{"formula": "second intermediate for oxidative attack of aqueous Br₂ on the Cd-S bond of the CdS model cluster Cd(OH)(H₂O)₂-SH", "case": "3 further explicit waters, etchant at 1 mol/L, multistep oxidation; at this point: with the bond whole and no new group other than water on the metal after the oxidant has split", "xc": "ωB97M-V/SMD//B3LYP-D4", "Cd-S Wiberg bond order (bond to the leaving group)": 0.30, "intrinsic atomic orbital charge on the central Cd [e]": 1.51, "intrinsic atomic orbital charge on the leaving S [e]": -0.58}
{"formula": "Cd-S hydrolysis TS in water, Cd(OH)(H₂O)₂-SH cluster model of CdS", "case": "3 further explicit waters, in pure water, hydrolysis; at this point: Cd-S breaks", "xc": "ωB97M-V/SMD//B3LYP-D4", "Cd-S Wiberg bond order (bond to the leaving group)": 0.04, "intrinsic atomic orbital charge on the central Cd [e]": 1.56, "intrinsic atomic orbital charge on the leaving S [e]": -0.81}